DFT results

| compound | symmetry | system | theory | lowest optical phonon at the zone centre (negative if imaginary) [cm⁻¹] |
|---|---|---|---|---|
| tetragonal Au2AgZn | #123 | P = 6 GPa | SOGGA | 72.80 |
| YCuIn | P63/mmc | - | DFT (r2SCAN) | 28.74 |